First-principles data

As2Mn5Pt (P4/nmm, No. 129) by r2SCAN+rVV10 => volume 15.4 Å³/atom
F24Mg3Pt5 (R-3, No. 148) by r²SCAN => volume 12.5 Å³/atom